{"compound": "Hf₂Nb₂CN₃", "space_group": "P3̄m1", "method": "HSE06", "lowest optical phonon frequency at Γ (imaginary shown as negative) [cm⁻¹]": 98.49}
{"compound": "BN", "space_group": "F-43m", "system": "+3.6% uniaxial strain along [001], other dimensions held", "method": "HSE06", "lowest optical phonon frequency at Γ (imaginary shown as negative) [cm⁻¹]": 1018}
{"compound": "BaIrGe", "space_group": "P4/nmm", "system": "-3% biaxial strain in the (001) plane", "method": "HSE06", "lowest optical phonon frequency at Γ (imaginary shown as negative) [cm⁻¹]": 64.15}
{"compound": "LuTi₂InC", "space_group": "P4/mmm", "method": "HSE06", "lowest optical phonon frequency at Γ (imaginary shown as negative) [cm⁻¹]": 97.98}
{"compound": "AgY₂Sc", "space_group": "P4/mmm", "method": "HSE06", "lowest optical phonon frequency at Γ (imaginary shown as negative) [cm⁻¹]": 81.17}
{"compound": "TiIr₂Ga", "space_group": "I4/mmm", "method": "PET-OMat-S (machine-learned potential)", "lowest optical phonon frequency at Γ (imaginary shown as negative) [cm⁻¹]": 105.8}
{"compound": "AgGa₄AlTe₈", "space_group": "P4̄2m", "method": "r2SCAN", "lowest optical phonon frequency at Γ (imaginary shown as negative) [cm⁻¹]": 34.72}
{"compound": "Mg₂V₂Zr", "space_group": "I4/mmm", "method": "r2SCAN", "remark": "not the ground state; doubtful", "lowest optical phonon frequency at Γ (imaginary shown as negative) [cm⁻¹]": 86.57}